* CaTcF6 (space group Fm-3m): GAM calculated band gap 0.00 eV
* Ni2HgGa (space group P42/mmc): PBEsol calculated band gap 0.00 eV
* Mo<sub>4</sub>Te<sub>5</sub>S<sub>3</sub> (space group Cm, no. 8), shear strain of +3% between the [001] and [010] directions: DD-r2SCANH calculated band gap 0.99 eV
* TiMn<sub>2</sub>Cd (space group P4/mmm, no. 123): TM (remark: doubtful) calculated band gap 0.00 eV
* In<sub>2</sub>ZrCl<sub>6</sub> (space group P-31m, no. 162), 6 GPa: LDA (VWN) calculated band gap 1.13 eV
* Mo2SSe3 (space group P3m1), +1.5% biaxial strain in the (0001) plane: HSE06@PBE calculated band gap 0.97 eV
* KNaZnCdSbAs (space group P3m1, no. 156): evGW@r2SCAN calculated band gap 0.91 eV
* VMo<sub>3</sub>S<sub>7</sub>Se (space group Cm, no. 8), uniaxially strained by -3% along [001]: HSE06+D3(BJ) calculated band gap 0.00 eV